Computed values

According to SOGGA, NbPt2Cu in P4/mmm has a volume of 14.6 Å³/atom.
According to DFT (PBEsol), monoclinic ordered Ac2Se1.5S0.5Te in Cm (+1% axial strain in the [010] direction) has a lowest optical phonon at the zone centre (negative if imaginary) of 39.07 cm⁻¹.
According to PET-OMAD-S (machine-learned potential), hexagonal Zn2Ti3Zr3Si in P-62m has a bulk modulus of 104 GPa.
According to DFT (PBEsol), rhombohedral ordered Mg0.25Hg0.75Se0.25Te0.75 in R3m has a lowest optical phonon at the zone centre (negative if imaginary) of 16.50 cm⁻¹.
According to vdW-DF3-opt1, trigonal Nb4Zr2C3 in P-3m1 has a computed band gap of 0.00 eV.
According to DFT (PBEsol), tetragonal AuIr2Ti in P4/mmm (remark: without LO-TO splitting) has a highest zone-center phonon of 207 cm-1.
According to r2SCAN meta-GGA, rhombohedral NiCd in R-3m has a resistivity times mean free path, ρλ (along c) of 9.090 10⁻¹⁶ Ω m².
According to DFT (PBEsol), monoclinic ordered Cs0.4Li0.6At in C2/m (+2.4% equibiaxial strain in (100)) has a computed smallest direct gap of 2.785 eV.
At the r2SCAN meta-GGA level, SnGe5Si2 in Cmm2 (+3% biaxial strain in the (001) plane) (remark: without LO-TO splitting) shows a highest zone-center phonon of 370 cm-1.
At the r2SCAN meta-GGA level, MnFePt2 in I-4m2 shows a lowest optical phonon at the zone centre (negative if imaginary) of 119.9 cm⁻¹.
At the DFT (PBEsol) level, rhombohedral BiLi2NaI6 in R3 shows a static dielectric constant of 12.3.
At the DFT (PBEsol) level, tetragonal InCuNi2 in P4/mmm shows a volume of 12.8 Å³/atom.
At the r2SCAN meta-GGA level, monoclinic Ca2BaI5Br in Cm shows a mean distance from Br to its 3 nearest neighbours of 3.020 Å and a mean distance from I to its 3 nearest neighbours of 3.249 Å.
At the DFT-LDA level, tetragonal ordered Ba0.5Sr0.5Mg in P4/mmm shows a computed band gap of 0.00 eV.
According to DFT (PBEsol), orthorhombic V5Sc in Cmmm has a volume of 14.3 Å³/atom.
According to HSE06 hybrid DFT, MoGe in P4/nmm has a density of states within about 0.2 eV of the Fermi level of 0.205 states/eV per atom and a mean Fermi velocity of 5.806 10⁵ m/s.
According to PET-OMAD-S (machine-learned potential), cubic SrNaSb in F-43m has a bulk modulus of 22 GPa.
According to DFT (PBEsol), RbNaPH in P3m1 has a hole mass (harmonic mean over directions) of 1.210 m_e, a shear modulus (Hill average) of 10.34 GPa, a Young's modulus (Hill average) of 25.88 GPa, an elastic constant C11 of 43.35 GPa and an elastic constant C12 of 16.34 GPa.
According to PET-OMAD-S (machine-learned potential), CaZnGe2 in R-3m (remark: without LO-TO splitting) has a highest zone-center phonon of 199 cm-1.
At the rVV10 level, Zr2S2SeTe in P3m1 shows a density of states within about 0.2 eV of the Fermi level of 0.280 states/eV per atom, a shear modulus (Hill average) of 20.29 GPa, a Young's modulus (Hill average) of 50.70 GPa, an elastic constant C11 of 95.20 GPa, an elastic constant C12 of 19.96 GPa and an elastic constant C13 of 13.08 GPa.
At the TM level, tetragonal Al2InPAs2 in I-4m2 (uniaxial strain ∥ [110]: -3%, transverse dimensions constant) shows an energy relative to the unstrained cell of 7.291 meV/atom and a uniaxial stress, positive in tension of -3.317 GPa.
According to HSE12, B19 PdTi (+1.2% equibiaxial strain in (100)) has a lowest optical phonon at the zone centre (negative if imaginary) of 78.46 cm⁻¹.
At the DD-r²SCANH level, hexagonal YSH in P-6m2 shows a computed band gap of 2.85 eV.
According to r2SCAN meta-GGA, cubic PtZrSi in F-43m has a lowest optical phonon at the zone centre (negative if imaginary) of 209.6 cm⁻¹.
At the optPBE-vdW level, tetragonal AlCuSe2 in P42/m shows a formation energy of -0.58 eV/atom.
According to MACE-MPA-0 (machine-learned potential), trigonal In6N2P3As in P3m1 has an elastic constant C44 of 21.30 GPa, a Poisson's ratio (Hill average) of 0.333, a Vickers hardness (empirical estimate) of 3.896 GPa, a longitudinal speed of sound in a polycrystal of 4.415 km/s, a transverse speed of sound in a polycrystal of 2.209 km/s and an elastic Debye temperature of 258.8 K.
According to vdW-DF, tetragonal BiAgF4 in I41/amd (remark: without LO-TO splitting) has a highest zone-center phonon of 388 cm-1.
According to AM05, tetragonal CuLa2LiO2S2 in P-4m2 has a mean electronic relative permittivity of 6.442, a long-wavelength refractive index (mean over directions) of 2.538 and a birefringence (extraordinary less ordinary index) of -0.144.
At the DFT (PBEsol) level, orthorhombic Ga2InPAs2 in Imm2 shows a volume of 23.5 Å³/atom.
At the DFT-LDA level, Sr2CuZn in Amm2 shows a computed band gap of 0.00 eV.
According to r²SCAN+D3(BJ), tetragonal CuAuPt2 in P4/mmm has a volume of 14.6 Å³/atom.
According to WC, rhombohedral HfMgO3 in R-3 has a computed smallest direct gap of 5.069 eV.